Computed values

* TiSi5C6 [R3], neutral Si vacancy (site 1 of 3), 48-atom cell: MN15 calculated largest energy gap near the Fermi level 3.105 eV, calculated gap between the highest occupied and lowest unoccupied levels 3.105 eV, net spin magnetization integrated over the cell 2 μ_B, maximum spin magnetic moment on a single atom 0.336 μ_B
* YMnGeO5 [P-1], neutral Mn vacancy (site 1 of 2), 32-atom cell: DD-RSH-CAM calculated largest energy gap near the Fermi level 3.321 eV, calculated gap between the highest occupied and lowest unoccupied levels 3.321 eV, net spin magnetization integrated over the cell 3 μ_B, maximum spin magnetic moment on a single atom 2.924 μ_B